{"compound": "wurtzite AlN", "system": "Sb dopant on a N site, charge -1, spin 1/2, about Cs symmetry, nucleus: Al with 3 N at 1.92 to 1.93 Å, 1 Sb at 2.41 Å and 2 Al at 2.61 to 2.63 Å, with the most spin", "method": "PBEsol on HSE06 geometries", "remark": "the isotropic part lacks core polarization", "a_iso(²⁷Al) [MHz]": 272, "²⁷Al dipolar hyperfine coupling b (A_∥ = a_iso + 2b) [MHz]": 23.4}
{"compound": "theta-Al₂O₃", "system": "Mg dopant on an Al site, charge 0, spin 1/2, on the Al site with 6 O at a mean 1.93 Å, about C1 symmetry, nucleus: Al with 4 O at 1.73 to 1.83 Å, 1.83 Å from the atom with the most spin", "method": "DD-PBE0 on HSE06 geometries", "remark": "HSE06, which gave the structure, may spread the hole too far; the isotropic part lacks core polarization", "a_iso(²⁷Al) [MHz]": -23.2, "²⁷Al dipolar hyperfine coupling b (A_∥ = a_iso + 2b) [MHz]": 1.40}